Calculated properties

crystal	case	theory	remark	result
polar Pca2₁ phase of Hf0.5Zr0.5O2 with 9.38 cat.% Y and 9.38 cat.% V	fully relaxed, one Hf13Zr13Y3V3O64 special quasirandom structure (SQS), single-domain, x_1 along the long axis and x_3 along P, with P referenced to fluorite	r2SCAN+rVV10	the polar phase is strongly distorted; functionals disagree widely	clamped-ion piezoelectric constant e33 0.49 C/m²; internal-strain part of the piezoelectric constant e33 -2.41 C/m²
wurtzite GaN co-doped with Zn (12.5% of cation sites) and Ge (12.5% of cation sites)	zero external stress, random alloy modelled by one Ga36Zn6Ge6N48 SQS, no domain walls	r2SCAN+rVV10	-	clamped-ion piezoelectric constant e33 -0.86 C/m²; internal-strain part of the piezoelectric constant e33 1.59 C/m²; clamped-ion elastic constant C33 458 GPa
polar Pca2₁ phase of ZrO2 with 6.25 cat.% Sr and 6.25 cat.% W	fully relaxed, one Zr28Sr2W2O64 special quasirandom structure (SQS), single-domain, x_1 along the long axis and x_3 along P, with P referenced to fluorite	r2SCAN+rVV10	-	clamped-ion piezoelectric constant e33 0.63 C/m²; internal-strain part of the piezoelectric constant e33 -2.75 C/m²; clamped-ion elastic constant C33 419 GPa
wurtzite AlN co-doped with Sr (12.5% of cation sites) and Hf (12.5% of cation sites)	zero external stress, random alloy modelled by one Al36Sr6Hf6N48 SQS, no domain walls	r2SCAN+rVV10	-	clamped-ion piezoelectric constant e33 -0.51 C/m²; internal-strain part of the piezoelectric constant e33 1.86 C/m²; clamped-ion elastic constant C33 394 GPa